scalar-relativistic CCSD(T) predicts that an isolated I⁰–Tl⁰ atom pair (pair energy minus the sum of the isolated-atom energies, lowest state found) (remark: not checked against measurements) has an interatomic potential at 1 Å of 377.6 eV and an interatomic potential at 1.1 Å of 241.9 eV.
r2SCAN predicts that an O atom (bonded to 1 In and 2 Ga; 3.15 Å from the defect) at an O vacancy holding one H (charge +1; as H on metal; the missing O was bonded to 1 In and 2 Ga; nearest metals Ga at 1.7 Å, In at 2.2 Å, Ga at 2.8 Å, In at 3.4 Å and Ga at 3.6 Å) in a-In-Ga-O (cation ratio In:Ga = 1:1) (remark: such values missed their lab check; a learned potential made the glass; includes a lasting rearrangement of the glass) has a ¹⁷O quadrupole coupling constant (C_Q) of 4.19 MHz and a quadrupolar asymmetry parameter η_Q of 0.80.